DFT results

## Q³ α-cristobalite SiO2(101) surface (4.9 SiOH nm⁻²), band of the Si-O stretch of O bonded to La and Si (the lower in wavenumber of 2 such; one mode per cell) at the reacting site after the step La-O-H* + Hf(NMe2)4 → La-O-Hf(NMe2)3* + HNMe2 (earlier: LaCp3 binds at O-H and loses Cp as CpH, then H2O replaces the grafted group's Cp with OH, releasing CpH (twice)), 1.6 nm² supercell
rev-vdW-DF2 results
remark: other bonds also changed, which the equation doesn't show; the product may have lower forms
mean length of the stretching bonds: 1.603 Å